First-principles data

formula & symmetry & case & functional & result \\
\hline
TaWS$_{3}$Se & P3m1, trigonal & $\mathrm{P_{S}}$ center (site 1 of 3), P doping level: 8.33% & LDA & density of states within about 0.4 eV of the Fermi energy 0.448 states/eV per atom \\
Na$_{3}$AlGeSe(010) surface & Ima2, orthorhombic & film thickness 6.9 Å & HSE06@PBE & ionization energy 2.92 eV \\